First-principles data

ordered Sc₀.₆₂₅In₀.₃₇₅N (space group Fmm2, No. 42), neutral native N interstitial, 48-atom cell
functional: r²SCAN+D3(BJ)-ATM
M_tot per cell: 1 μB
max. atomic spin moment ms: 0.209 μB

LaZnF₅ (space group C2/c, No. 15), neutral vacant F site (site 1 of 3), 28-atom cell
functional: r²SCAN+rVV10
M_tot per cell: 1 μB
max. atomic spin moment ms: 0.053 μB

B2 ScIr (space group Pm-3m), neutral Sc-on-Ir antisite, 32-atom cell
functional: vdW-DF-cx
M_tot per cell: 0.052 μB
max. atomic spin moment ms: 0.013 μB

Mg3CdS4 (space group P-43m), Tl substituting for Cd, 1 in 8
functional: PBEsol+D3
remark: doubtful: the moment doesn't fit the electron count, so bands are partly filled on this k-mesh
M_tot per cell: 0.750 μB
max. atomic spin moment ms: 0.180 μB

MgHfO3 (space group R-3), neutral Hf interstitial, 40-atom cell
functional: DFT-LDA
M_tot per cell: 0.003 μB
max. atomic spin moment ms: 0.001 μB

SiO₂ (space group I4̄2d, No. 122), Sb atom occupying a Si lattice site, 1 in 16
functional: r²SCAN+rVV10
M_tot per cell: 1 μB
max. atomic spin moment ms: 0.156 μB

Al₃B₂N₅ (space group R3m, No. 160), neutral vacant N site (site 5 of 5), 40-atom cell
functional: r2SCAN meta-GGA
M_tot per cell: 1 μB
max. atomic spin moment ms: 0.064 μB

ordered Ga₀.₄Al₀.₆As₀.₈Sb₀.₂ (space group Imm2, No. 44), neutral vacant Al site (site 3 of 3), 30-atom cell
functional: DD-RSH-CAM
remark: doubtful
M_tot per cell: 0.250 μB
max. atomic spin moment ms: 0.045 μB

Cd7ZnS5Se3 (space group P3m1), neutral Cd vacancy (site 3 of 7), 48-atom cell
functional: DFT (PBEsol)
remark: doubtful: the moment doesn't fit the electron count, so bands are partly filled on this k-mesh
M_tot per cell: 0.690 μB
max. atomic spin moment ms: 0.100 μB

Cu₂SnCl₆, neutral vacant Sn site in a sheet, 36-atom cell
functional: r²SCAN+D3(BJ)-ATM
M_tot per cell: 4 μB
max. atomic spin moment ms: 0.429 μB

Sc₂IrCo (space group Fm3̄m, No. 225), neutral vacant Sc site, 32-atom cell
functional: DFT (PBEsol)
remark: doubtful
M_tot per cell: 0.000 μB

monoclinic ZrO₂ (space group P2₁/c, No. 14), Ga atom occupying a Zr lattice site, 1 in 8
functional: r2SCAN meta-GGA
remark: doubtful
M_tot per cell: 1 μB